Formula & Space group & Case & Functional & Computed energy gap [eV] \\
\hline
Pb4SnS3Se2 & I4/mmm & +2% uniaxial strain along [110], other dimensions held & HSE & 0.56 \\